DFT results

At the rev-vdW-DF2 level, Mo(111) with adsorbed BN(CH3)2 shows a minimum adsorbate–surface B–Mo distance of 2.28 angstrom, a minimum adsorbate–surface N–Mo distance of 2.31 angstrom, a B-N bond length of the adsorbed species of 1.49 angstrom and a d_max(N-C) within the adsorbate of 1.48 angstrom.